DFT results

r²SCAN+rVV10 run on Sr₄SnTe₅ (space group No. 139) finished: hole mass (in the ab plane) = 0.11 m_e
r²SCAN+rVV10 run on Ba₂MnHfTe₅ (space group No. 36) finished: hole mass (along c) = 0.81 m_e, hole mass (along b) = 1.2 m_e, hole mass (along a) = 1.9 m_e